Simulation summary

According to HISS, a Ge dangling bond with mixed back-bonding (two Si, one Ge) near SiO<sub>2</sub>-covered relaxed Si<sub>0.5</sub>Ge<sub>0.5</sub>(001) (0.5 Å into the Si0.5Ge0.5 from interface 2, total charge 0, reaction: Ge-H + HF → Ge-F + H2) (remark: one path at one site in one model; the products have a lower arrangement; not checked against measurements) has a reverse barrier of 1.21 eV and a reaction energy (final less initial state) of 0.50 eV.
According to HISS, near-interface oxygen vacancy in a-HfO<sub>2</sub>/a-SiO<sub>2</sub> (2.9 Å into the amorphous HfO2 from interface 2, total charge +1, reaction: H in the O vacancy → the vacancy + H on a nearby anion) (remark: one path at one site in one model; the products have a lower arrangement; not checked against measurements) has a reverse barrier of 0.16 eV and a reaction energy (final less initial state) of 3.34 eV.
According to r2SCAN+rVV10, the reaction O-WF5* + H2O → O-WF4(OH)* + HF (co-reactant's ligand exchange; following O-H* + WF6 → O-WF5* + HF; the grafted W is bonded to one O of the surface) on hydroxylated α-phase Al<sub>2</sub>O<sub>3</sub>(0001) at 15.3 bridging OH per nm² (1.37 nm² cell) (remark: this method missed its lab check on barriers; other bonds change too) has a reverse barrier (from the adsorbed products) of 0.99 eV.
According to HSE06-D3(BJ)//r2SCAN+rVV10, the etch step *Ga + *NH2 + HF(g) → *Ga-F + NH3(g) (HF turning NH2 into NH3; once the site has reacted with 1 HF) on GaN(10-10), with one NH2 on each top Ga and one H on each top N (0.99 nm² cell) (remark: not checked against measurements; a barrierless path may exist; a higher saddle may lie on the way; a lower path may exist; the saddle covers only a later part of the step; the saddle covers only part of the step; the saddle may be that of another motion) has a reverse barrier (from the adsorbed products) of 1.27 eV.
According to rev-vdW-DF2//r2SCAN+rVV10, the reaction GeH4(g) → GeH3* + H* (dissociative adsorption) at the two atoms of one dimer (bare As and bare As) on c(4×4)β reconstruction of clean GaAs(001) (the dimer is the middle one of its block, 1.28 nm² cell) (remark: r2SCAN+rVV10 missed its lab check on barriers; other bonds change too) has a reverse barrier of 0.77 eV.
At the ωB97M-V//r2SCAN+rVV10 level, the reaction BH3(g) + H* → BH2* + H2(g) (exchange with a surface group; the two bonds swap partners) at a surface Si atom at a step's edge on H-passivated Si(001)-(2×1) with nonrebonded SB step edges (4.73 nm² cell) (remark: not checked against measurements; a higher saddle may lie on the way; the saddle covers only a later part of the step; the saddle covers only part of the step) shows a reverse barrier (from the adsorbed products) of 0.12 eV.
At the rev-vdW-DF2//r2SCAN+rVV10 level, the etch step (*NH)Si(CH3)3 + HF(g) → *NH2 + SiF(CH3)3(g) (HF breaking the last Si-N back bond) on single-silanol-terminated (101) surface of α-cristobalite SiO<sub>2</sub> with a hydroxyl density of 4.9 nm⁻² (1.63 nm² cell) (remark: r2SCAN+rVV10 missed its lab check on barriers; a higher saddle may lie on the way; the saddle covers only a later part of the step; the saddle covers only part of the step) shows a reverse barrier (from the adsorbed products) of 0.92 eV.
According to LC-ωPBE, a Si dangling bond (backed by three O) near the interface of SiO2 on the polar faces of 4H-SiC (4.6 Å into the amorphous SiO2 from interface 1, the Si face, (0001), of 4H-SiC against SiO2, total charge 0, reaction: Si• + H2S → Si-SH + H) (remark: one path at one site in one model; an end point may not be fully relaxed; not checked against measurements) has a reverse barrier of 0.20 eV.
According to HSE06-D3(BJ)//r2SCAN+rVV10, the etch step (*C)SiF3 + HF(g) → *CH + SiF4(g) (HF breaking the last Si-C back bond; once the site has reacted with 2 HF) on 4H-SiC(0001), with one H on each top Si atom (0.98 nm² cell) (remark: r2SCAN+rVV10 missed its lab check on barriers; a higher saddle may lie on the way; may include the relief of strain in an etched pit; on the hexagonally stacked one of this polytype's two terraces; other bonds change too; the saddle covers only a later part of the step; the saddle covers only part of the step) has a reverse barrier (from the adsorbed products) of 4.85 eV.
According to RPBE, a regular Hf-O bond near the interface of amorphous HfO<sub>2</sub> on monolayer MoS<sub>2</sub> (2.1 Å into the amorphous HfO2 from interface 1, total charge 0, reaction: Hf-O + HF → Hf-F + H-O) (remark: one path at one site in one model; a doubtful saddle; no saddle lies above both ends; not checked against measurements) has a reverse barrier of 1.34 eV.
According to HISS, an N DB with two Si back bonds near the Si<sub>3</sub>N<sub>4</sub>/(001) Si interface (3.0 Å into the amorphous Si3N4 from interface 1, total charge 0, reaction: N-H + H′2 → N-H′ + HH′) (remark: one path at one site in one model; the products have a lower arrangement; not checked against measurements) has a reverse barrier of 1.79 eV and a reaction energy (final less initial state) of 0.40 eV.
According to rev-vdW-DF2//r2SCAN+rVV10, the reaction Hf(NMe2)4 → Hf(NMe2)3* + NMe2* (dissociative adsorption) on W(110) with a 0.5 ML p(2×1) O overlayer in threefold hollow sites (1.13 nm² cell) (remark: r2SCAN+rVV10 missed its lab check on barriers; a higher saddle may lie on the way; a lower path may exist; crowded by its periodic images; the saddle covers only a later part of the step; the saddle covers only part of the step) has a reverse barrier of 0.24 eV.